a free-standing (010) film of 6 cation layers cut from monoclinic (P21/c) ZrO2, with 1 × (3 O replaced by 2 N) on each face per 27 Å² cell | r²SCAN+rVV10 (remark: not checked against measurements) | expansion (+) or contraction (−) of the 1–2 cation layer spacing relative to bulk (numbering starts at the outermost layer, both faces averaged): -17.3 % | expansion (+) or contraction (−) of the 2–3 cation layer spacing relative to bulk (numbering starts at the outermost layer, both faces averaged): 0.5 % | expansion (+) or contraction (−) of the 3–4 cation layer spacing relative to bulk (numbering starts at the outermost layer, both faces averaged): -0.2 %